(101)-oriented α-cristobalite SiO₂ with a single-silanol surface concentration of 4.9 × 10¹⁴ cm⁻², C atom (in a molecule with no bond to the surface; bonded to 3 H and N; one of 2 alike) of intact adsorbed HNMe2, adsorbed at a surface density of 0.61 × 10¹⁴ per cm² | r2SCAN on r2SCAN+rVV10 geometries | Bader charge on C in the ground state: 0.36 e | Bader charge of C with the core hole (hole charge included): -0.76 e | increase in the adsorbate's Bader electron population with the core hole (an overestimate of the charge transfer): 0.08 | spread of the C 1s initial-state shifts across like atoms (highest minus lowest): 0.23 eV
tungstenite (tungsten disulfide) [#194], carbon-on-sulfur substitution | HSE06 | zero-phonon line (ZPL) for electron capture at q = 0: 0.98 eV | E_rel (e⁻ capture at q = 0): 0.07 eV | peak photon energy emitted if electron capture by the 0 charge state is radiative: 0.91 eV | free-to-bound emission linewidth at 300 K (electron capture in charge state 0): 0.14 eV